Calculated properties

According to ωB97X-D3(BJ), gaseous [(NbF5)2]⁺ (doublet, cation of: niobium pentafluoride dimer) has a Nb–Nb interatomic distance of 3.453 Å and a minimum interatomic separation between Nb and F of 1.786 Å.